Computed values

1. SrCu2Se2 (P-3m1), (11-20) surface, 6.2 Å film: WC (remark: doubtful: it includes the strain energy of another functional's geometry) surface energy σ 0.44 J/m²
2. intermetallic Nb5VCr2 (C2, monoclinic): PET-OMat-S (machine-learned potential) bulk modulus K 182 GPa
3. Mn2GeBr6 (C2/m, monoclinic), two-dimensional (2D) nanosheet, 1 layer: HSE E_vac − E_VBM 6.91 eV
4. ordered SnS1.5Se0.5 (Cm, monoclinic), two-dimensional (2D) nanosheet, 1 layer: r²SCAN calculated smallest direct gap 1.525 eV
5. intermetallic ScHfIrCo (F-43m, cubic), neutral He in an interstitial position (He_i), 32-atom cell, from the pure elements: r2SCAN+rVV10 (remark: doubtful: it includes the strain energy of another functional's geometry) formation energy 4.02 eV
6. SrPb2F6 (strontium lead fluoride) (Immm, orthorhombic), (110) slab, 10.1 Å film: r²SCAN surface energy σ 0.33 J/m²
7. Ti6VSb2 (titanium vanadium antimonide) (P-62m, hexagonal), Sn dopant on a Sb site (Sn_Sb), 1 in 6: HSE density of electronic states g(E) within roughly 0.4 eV on either side of the Fermi level 0.684 states/eV per atom
8. Ni4Cu3Zn (I4/mmm), (100) surface, 7.9 Å film: HISS (remark: doubtful) density of electronic states g(E) within roughly 0.2 eV on either side of the Fermi level 0.319 states/eV per atom
9. intermetallic La9Ru4In5 (I4/mmm, tetragonal): r²SCAN density of electronic states g(E) within roughly 0.4 eV on either side of the Fermi level 0.690 states/eV per atom
10. Hf2ZrC3 (I4/mmm), (110) surface, 9.3 Å film: r2SCAN+SOC density of electronic states g(E) within roughly 0.2 eV on either side of the Fermi level 0.145 states/eV per atom
11. Ag6InSb (silver indium antimonide) (P4/mmm, tetragonal), neutral interstitial In (In_i), 32-atom cell: r²SCAN density of electronic states g(E) within roughly 0.4 eV on either side of the Fermi level 0.265 states/eV per atom
12. AuAl7 (Fm-3m), In substituting for Al (next to 12 Al), 1 in 56: vdW-DF2 (remark: doubtful) density of electronic states g(E) within roughly 0.4 eV on either side of the Fermi level 0.424 states/eV per atom
13. AgC2N3 (Pnma, orthorhombic), As dopant on a C site (AsC) (site 2 of 2), 1 in 16: OFR2 cell spin magnetic moment 1 μB, largest atomic spin magnetic moment 0.423 μB
14. Ge3Te4 (R-3m, rhombohedral), two-dimensional (2D) nanosheet, 1 layer: r2SCAN+rVV10 ⟨dNN⟩ 2.810 angstrom, geometric thickness (center to center of the outermost atoms) 10.61 angstrom, lattice constant a 3.997 angstrom
15. NiAlP (F-43m), (110) surface, 7.7 Å film: GGA-PBEsol surface energy σ 1.26 J/m²
16. Cr2FeAl (F-43m): GGA-PBEsol (remark: doubtful) bulk modulus K 212 GPa